DFT results

Within r²SCAN, the (20-1) surface of Zr3NiSi3 (C2/m) (no spin) is found to have a specific surface energy of 2.0 J/m².
Within r²SCAN, a (100) slab of Ti8O2N3 (No. 12) is found to have a specific surface energy of 1.9 J/m².
A (100) slab of LiPN2 (No. 122) was studied in r2SCAN+rVV10, where its specific surface energy equals 2.5 J/m².
A (101) slab of ordered Ba1.5Sr0.5Ge (No. 11) was studied in r²SCAN (remark: perhaps lowered by a distortion), where its specific surface energy equals 0.5 J/m².
A (122) slab of ordered CdTe0.75S0.25 (No. 25) was studied in r2SCAN+rVV10, where its specific surface energy equals 0.4 J/m².
The (001) surface of Ca2MgTeO6 (P21/c) was studied in r²SCAN, where its specific surface energy equals 1.5 J/m².
Within PBEsol, a (110) slab of cubic hafnium(IV) nitride (No. 220) is found to have a specific surface energy of 2.5 J/m².
Within PBEsol, the (111) surface of Ti4Ta7WRe3Al (Fm-3m) is found to have a specific surface energy of 2.8 J/m².